Calculated properties

* W23Rh48Ge [Pm]: r²SCAN formation enthalpy -0.3 eV/atom
* HgNi8Co3(PO4)8 [P1, No. 1]: r²SCAN+U formation enthalpy -2.0 eV/atom
* Ba16Zn8OsW7O48 [Fm-3m, No. 225]: r²SCAN formation enthalpy -2.6 eV/atom
* Cu8HgBe15Ga8Te32 [P-4, No. 81]: HSEsol formation enthalpy -0.4 eV/atom
* Hf3Cu2 [P42/mnm, No. 136], no spin: r²SCAN+rVV10 formation enthalpy -0.1 eV/atom
* rock-salt SrO [Fm-3m]: vdW-DF-cx formation enthalpy -2.9 eV/atom; vs measured: formation enthalpy = -590.6 kJ/mol (298.15 K)
* RbWCl6 [C2/c]: r²SCAN formation enthalpy -1.4 eV/atom
* calcium ferrite-type NaV2O4: r²SCAN formation enthalpy -2.6 eV/atom